crystal, space group, system, method, remark, theoretical bandgap energy [eV], expt.
AlTa2, #139, -, HSEsol, -, 0.00, "AlTa2 (P42/mnm): band gap = 0 eV (metallic, no gap)"
CsZnAs, P-6m2, on the lattice of CsZnP, DFT-HSE06, -, 1.21, -
BaPtSn3, #107, -, DFT-HSE06, -, 0.00, -
barium monoxide, #186, -, DFT-HSE06, -, 3.51, "BaO (rocksalt, Fm-3m): band gap = 4.0 eV"
Ta2WCN2, Pm, on the lattice of Ta2NbCN2, DFT-HSE06, -, 0.00, -
FrTl2NbS4, I-42m, -, mBEEF, -, 3.05, -
Ga3Ir2Pd, #123, shear strain of +4.5% between the [100] and [001] directions, DFT-HSE06, -, 0.00, -
CrMn2Sn, #216, -, optB88-vdW, doubtful, 0.00, -